{"compound": "a-InGaZnO (In:Ga:Zn = 1:2:1)", "system": "O atom (bonded to 2 Ga and 1 Zn at 1.91 to 1.98 Å), quenched sample no. 1, free of defects", "method": "r2SCAN meta-GGA", "remark": "such values missed their lab check; a learned potential made the glass", "¹⁷O QCC (C_Q) [MHz]": 3.50, "quadrupolar asymmetry parameter η_Q": 0.18}
{"compound": "a-HfO2 with 6.7 OH/nm²", "system": "etch step *Hf + *OH + HF(g) + H2O(g) → *Hf-F + H2O(g) + H2O(g) (HF turning OH into H2O, with H2O as the proton's relay), 1.19 nm^2 surface supercell", "method": "r²SCAN+rVV10", "remark": "one patch of a glass that a learned potential made", "lower bound on ν‡, the imaginary frequency at the saddle point [cm^-1]": 474}